Simulation summary

- Sc5Co2Ag in Fmmm, Cd substituting for Ag, 1 in 4: r²SCAN+SOC average DOS within approximately ±0.4 eV of the Fermi level 0.951 states/eV per atom
- VPt₄ in I4/m, No. 87: PET-OMAD-S (machine-learned potential) (remark: without LO-TO splitting) highest phonon wavenumber at q = 0 (without LO–TO splitting) 200 cm-1
- SnGe4C in Cm, (010) surface, 3.8 Å film: r2SCAN electron affinity χ 4.03 eV
- NbWB in Cmcm, No. 63, (001) slab, film thickness 4.7 Å: PET-OMAD-S (machine-learned potential) surface formation energy 3.79 J m⁻²
- LuCuSi in P6₃/mmc, No. 194, (112̄0) slab, film thickness 8.1 Å: HSE06 (remark: doubtful) average DOS within approximately ±0.2 eV of the Fermi level 0.155 states/eV per atom
- Ti₃Cr₂N₅ in Immm, No. 71: PET-OMat-S (machine-learned potential) E_form -1.24 eV atom⁻¹
- Rb2PdSe2 in Immm, (100) surface, 3.8 Å film: HSE06 calculated direct band gap 0.803 eV
- Ag₃Al in C2/m, No. 12, (100) slab, film thickness 10.0 Å: PET-OMAD-S (machine-learned potential) surface formation energy 1.22 J m⁻²